DFT results

| Formula | System | Functional | Remark | Isotropic ¹¹B hyperfine coupling constant [MHz] | Axial part b of the boron-11 hyperfine tensor (where A∥ = a + 2b) [MHz] |
|---|---|---|---|---|---|
| 4H-SiC | B_C-Mg_Si, 4H polytype, charge 0, spin 1/2, on the hexagonal site of Si and the quasi-cubic site of C, about C1 symmetry, nucleus: B with 3 Si at 1.93 Å and 1 Mg at 2.29 Å, part of the defect, 3.6 Å from the atom with the most spin | HSE06 | this charge is never the stable one; in a test radical the isotropic part was over 25% off the all-electron value | -3.53 | 2.18 |